Calculated properties

Within collision-limit rate theory on PBE0-D3(BJ)//ωB97X-D3(BJ), the gas-phase ligand-exchange reaction Zr(CH3)Cl3 + Al(CH3)3 → Zr(CH3)2Cl2 + Al(CH3)2Cl (remark: not checked against measurements; no saddle was found, and the real rate may be far lower) is found to have a log10 k_∞ at 100 °C (upper limit, k_∞ in cm³ molecule⁻¹ s⁻¹) of -12.2, a log10 k_∞ at 200 °C (upper limit, k_∞ in cm³ molecule⁻¹ s⁻¹) of -11.4, a log10 k_∞ at 300 °C (upper limit, k_∞ in cm³ molecule⁻¹ s⁻¹) of -10.9 and a log10 k_∞ at 400 °C (upper limit, k_∞ in cm³ molecule⁻¹ s⁻¹) of -10.5.
Within collision theory for hard spheres 5 Å across, the gas-phase abstraction Pt(MeCp)(CH3)3 + F → Pt(MeCp)(CH2)(CH3)2 + HF (remark: not checked against measurements; no saddle was found, and the real rate may be far lower) is found to have a log10 k_∞ at 100 °C (upper limit, k_∞ in cm³ molecule⁻¹ s⁻¹) of -9.3, a log10 k_∞ at 200 °C (upper limit, k_∞ in cm³ molecule⁻¹ s⁻¹) of -9.2, a log10 k_∞ at 300 °C (upper limit, k_∞ in cm³ molecule⁻¹ s⁻¹) of -9.2 and a log10 k_∞ at 400 °C (upper limit, k_∞ in cm³ molecule⁻¹ s⁻¹) of -9.2.
Within collision-limit rate theory on ωB97M-V//ωB97X-D3(BJ), the gas-phase ligand exchange NiCl2 + Zn(C2H5)2 → Ni(C2H5)Cl + Zn(C2H5)Cl (remark: not checked against measurements; no saddle was found, and the real rate may be far lower; one step's saddle wasn't found in DFT; needs a change of spin, so may be far slower; the pair may be trapped as a complex) is found to have an upper limit on log10 of the high-pressure limiting rate coefficient in cm³ molecule⁻¹ s⁻¹ for the singlet channel at 100 °C of -9.6, an upper limit on log10 of the high-pressure limiting rate coefficient in cm³ molecule⁻¹ s⁻¹ for the singlet channel at 200 °C of -9.5, an upper limit on log10 of the high-pressure limiting rate coefficient in cm³ molecule⁻¹ s⁻¹ for the singlet channel at 300 °C of -9.5 and an upper limit on log10 of the high-pressure limiting rate coefficient in cm³ molecule⁻¹ s⁻¹ for the singlet channel at 400 °C of -9.5.
the gas-phase oxidative addition TaHCp2 + Cl2 → TaHCp2Cl2 was studied in collision theory for hard spheres 5 Å across (remark: not checked against measurements; no saddle was found, and the real rate may be far lower; one step's saddle wasn't found in DFT; needs a change of spin, so may be far slower; may be far slower at low pressure), where its upper limit on log10 of the high-pressure limiting rate coefficient in cm³ molecule⁻¹ s⁻¹ for the singlet channel at 100 °C equals -9.5, its upper limit on log10 of the high-pressure limiting rate coefficient in cm³ molecule⁻¹ s⁻¹ for the singlet channel at 200 °C equals -9.5, its upper limit on log10 of the high-pressure limiting rate coefficient in cm³ molecule⁻¹ s⁻¹ for the singlet channel at 300 °C equals -9.4 and its upper limit on log10 of the high-pressure limiting rate coefficient in cm³ molecule⁻¹ s⁻¹ for the singlet channel at 400 °C equals -9.4.